First-principles data

DFT-r2SCAN gives Ir2VIn (P4/mmm, tetragonal) an electron occupation of the 5d subshell per iridium atom of 8.0, a normalized first moment of the occupied Ir 5d projected density of states about EF of -3.24 eV, an electron occupation of the 3d subshell per vanadium atom of 3.8, a normalized first moment of the occupied V 3d projected density of states about EF of -2.65 eV, an electron occupation of the 5s subshell per indium atom of 1.0 and a normalized first moment of the occupied In 5s projected density of states about EF of -7.19 eV. r²SCAN+U gives K2CoO2 (P21/c) an electron occupation of the 3p subshell per potassium atom of 5.9, a VBM-referenced center of mass of the occupied K 3p partial DOS of -13.08 eV, an electron occupation of the 3d subshell per cobalt atom of 7.2, a VBM-referenced center of mass of the occupied Co 3d partial DOS of -2.94 eV, an electron occupation of the 2p subshell per oxygen atom of 5.2 and a VBM-referenced center of mass of the occupied O 2p partial DOS of -2.06 eV. DFT-r2SCAN predicts that BaMgCu (P-62m, hexagonal) has an electron occupation of the 5p subshell per barium atom of 6.0, a normalized first moment of the occupied Ba 5p projected density of states about EF of -13.93 eV, an electron occupation of the 3d subshell per copper atom of 9.9 and a normalized first moment of the occupied Cu 3d projected density of states about EF of -2.80 eV. DFT-r2SCAN predicts that ScIr2Ga7 (I4/mmm, tetragonal) has an electron occupation of the 3d subshell per scandium atom of 2.1, a normalized first moment of the occupied Sc 3d projected density of states about EF of -2.25 eV, an electron occupation of the 5d subshell per iridium atom of 8.1, a normalized first moment of the occupied Ir 5d projected density of states about EF of -3.00 eV, an electron occupation of the 4s subshell per gallium atom of 1.1 and a normalized first moment of the occupied Ga 4s projected density of states about EF of -6.70 eV.